We ran PW91 on ordered WReS₁.₅Se₂.₅ in #156 and found that its density of states within about 0.4 eV of the Fermi energy is 0.433 states/eV per atom.

When Cd1 S1 Se1 Sn1 in #6 is calculated with rev-vdW-DF2, the lattice parameter a is 4.139 Å, the lattice parameter b is 4.113 Å, the lattice parameter c is 11.38 Å, the calculated density is 5.865 g/cm³, the average distance from each atom to its closest neighbor is 2.735 Å and the ∠(a, c) of the conventional cell is 90.35 deg.

When C5 Ti8 in #166 (external pressure of 12 GPa) is calculated with PBE, the mean atomic volume is 11.7 Å3/atom.

We ran PBEsol on Au1 Ni1 Sn8 in #21 ((100)-plane biaxial strain: -1.2%) and found that its theoretical bandgap is 0.00 eV.